HSE06 predicts that the (110) surface of InGaAlP3 in Cmc21 (3.9 Å film) has an avg. NN distance r$_{NN}$ of 2.325 Å, a slab thickness between the outermost nuclei of 3.215 Å and a minimum interatomic distance of 2.294 Å.
r²SCAN predicts that the (10$\bar{1}$0) surface of scandium indium nitride (ScIn$_2$N$_3$) in #164 (slab thickness = 11.3 Å) has an avg. NN distance r$_{NN}$ of 2.187 Å, a slab thickness between the outermost nuclei of 10.04 Å and a minimum interatomic distance of 2.006 Å.
r²SCAN predicts that the (110) surface of Ta-Cu-Al compound TaCu$_2$Al in #123 (slab thickness = 4.0 Å) has an avg. NN distance r$_{NN}$ of 2.528 Å, a slab thickness between the outermost nuclei of 2.620 Å and a minimum interatomic distance of 2.495 Å.
HSE06 predicts that the (100) surface of Y$_2$MnAsO$_8$ in #119 (slab thickness = 7.1 Å) has an avg. NN distance r$_{NN}$ of 1.771 Å, a slab thickness between the outermost nuclei of 6.138 Å and a minimum interatomic distance of 1.608 Å.
r²SCAN predicts that the (100) surface of Ta-Pd compound Ta$_3$Pd in #65 (slab thickness = 6.9 Å) has an avg. NN distance r$_{NN}$ of 2.700 Å, a slab thickness between the outermost nuclei of 5.388 Å and a minimum interatomic distance of 2.658 Å.
r²SCAN gives the (110) surface of Ti4CuZn in P4/mmm (10.3 Å film) an avg. NN distance r$_{NN}$ of 2.654 Å, a slab thickness between the outermost nuclei of 8.350 Å and a minimum interatomic distance of 2.567 Å.
PBEsol predicts that the (001) surface of U-Pt compound UPt in #63 (slab thickness = 7.9 Å) has an avg. NN distance r$_{NN}$ of 2.613 Å, a slab thickness between the outermost nuclei of 5.891 Å and a minimum interatomic distance of 2.601 Å.
PBEsol predicts that a thin film exposing the (110) face of Pt-Ag compound Pt$_2$Ag$_3$ (approx. thickness: 9 Å, orientation: {210} (parent cubic basis), substitution: Cu for outermost Ag) has an avg. NN distance r$_{NN}$ of 2.646 Å, a thickness t measured between outermost atomic centres of 7.685 Å and a distance from a substituent to the closest unsubstituted atom of the slab of 2.512 Å.
r²SCAN predicts that the (110) surface of titanium molybdenum silicide (Ti$_3$MoSi$_4$) in #36 (slab thickness = 11.7 Å) has an avg. NN distance r$_{NN}$ of 2.440 Å, a slab thickness between the outermost nuclei of 11.12 Å and a minimum interatomic distance of 2.336 Å.
r²SCAN predicts that the (10-10) surface of CaMgCu in P-62m (6.5 Å film) has an avg. NN distance r$_{NN}$ of 2.824 Å, a slab thickness between the outermost nuclei of 5.218 Å and a minimum interatomic distance of 2.710 Å.
PBEsol gives the (110) surface of chromium manganese silicide (CrMn$_2$Si) in #123 (slab thickness = 3.9 Å) (remark: doubtful) an avg. NN distance r$_{NN}$ of 2.351 Å, a slab thickness between the outermost nuclei of 2.636 Å and a minimum interatomic distance of 2.326 Å.
r²SCAN gives the (10$\bar{1}$0) surface of Sc-Pd-Al compound Sc$_2$Pd$_3$Al in #164 (slab thickness = 7.8 Å) an avg. NN distance r$_{NN}$ of 2.631 Å, a slab thickness between the outermost nuclei of 6.578 Å and a minimum interatomic distance of 2.546 Å.
r²SCAN gives the (100) surface of D022 WNi$_3$ (slab thickness = 5.3 Å) an avg. NN distance r$_{NN}$ of 2.452 Å, a slab thickness between the outermost nuclei of 3.537 Å and a minimum interatomic distance of 2.430 Å.
r²SCAN predicts that the (11-20) surface of BaZnSi in P63/mmc (6.4 Å film) has an avg. NN distance r$_{NN}$ of 2.693 Å, a slab thickness between the outermost nuclei of 4.649 Å and a minimum interatomic distance of 2.345 Å.
r²SCAN gives the (010) surface of K$_2$BF$_6$ in #8 (slab thickness = 10.4 Å) an avg. NN distance r$_{NN}$ of 1.804 Å, a slab thickness between the outermost nuclei of 10.88 Å and a minimum interatomic distance of 1.390 Å.
r²SCAN gives the (100) surface of La-Au-In-Ga compound LaAuInGa$_2$ in #44 (slab thickness = 8.7 Å) an avg. NN distance r$_{NN}$ of 2.749 Å, a slab thickness between the outermost nuclei of 7.271 Å and a minimum interatomic distance of 2.510 Å.
r²SCAN gives the (100) surface of Ba-Sn-Bi compound Ba$_2$SnBi$_2$ in #127 (slab thickness = 12.6 Å) an avg. NN distance r$_{NN}$ of 3.293 Å, a slab thickness between the outermost nuclei of 11.12 Å and a minimum interatomic distance of 3.029 Å.
PBEsol gives the (010) surface of rubidium lithium arsenide (Rb$_2$LiAs) in #63 (slab thickness = 8.2 Å) an avg. NN distance r$_{NN}$ of 2.822 Å, a slab thickness between the outermost nuclei of 7.555 Å and a minimum interatomic distance of 2.384 Å.
r²SCAN predicts that the (010) surface of Ti6TaIn5 in Cmmm (13.1 Å film) has an avg. NN distance r$_{NN}$ of 2.856 Å, a slab thickness between the outermost nuclei of 11.28 Å and a minimum interatomic distance of 2.713 Å.
r²SCAN gives the (100) surface of W-Al compound W$_3$Al$_8$ in #12 (slab thickness = 13.4 Å) an avg. NN distance r$_{NN}$ of 2.631 Å, a slab thickness between the outermost nuclei of 12.98 Å and a minimum interatomic distance of 2.561 Å.
PBEsol gives a (0001) film of Co3Pd (about 8 Å thick, with Ni for the outermost Pd) an avg. NN distance r$_{NN}$ of 2.400 Å, a thickness t measured between outermost atomic centres of 5.954 Å and a distance from a substituent to the closest unsubstituted atom of the slab of 2.424 Å.
r²SCAN gives the (010) surface of calcium gold silver nitride (Ca$_4$AuAgN$_2$) in #38 (slab thickness = 8.8 Å) an avg. NN distance r$_{NN}$ of 2.430 Å, a slab thickness between the outermost nuclei of 7.442 Å and a minimum interatomic distance of 2.197 Å.
PBEsol gives a thin film exposing the (11$\bar{2}$0) face of barium silver silicide (BaAgSi) (ca. 11 Å thick, in the ordered crystal's own setting, outermost Ag sites occupied by Zn) an avg. NN distance r$_{NN}$ of 2.726 Å, a thickness t measured between outermost atomic centres of 8.753 Å and a distance from a substituent to the closest unsubstituted atom of the slab of 2.341 Å.
r²SCAN gives the (100) surface of Ta-Ir compound TaIr$_5$ in #65 (slab thickness = 7.7 Å) an avg. NN distance r$_{NN}$ of 2.641 Å, a slab thickness between the outermost nuclei of 5.737 Å and a minimum interatomic distance of 2.616 Å.